DFT results

1. a-InGaZnO4 model prepared by cooling at 270 K/ps, O atom (bonded to 1 Ga and 3 Zn; 3.23 Å from the defect) at an O vacancy (charge 0; the missing O was bonded to 2 In and 2 Zn; nearest metals In at 1.4 Å, Zn at 2.0 Å, Zn at 2.0 Å, Zn at 3.3 Å and Ga at 3.3 Å): LAK on r2SCAN geometries (remark: such values missed their lab check; a learned potential made the glass; the structure isn't a minimum in HSE06; includes a lasting rearrangement of the glass) ¹⁷O C_Q -3.09 MHz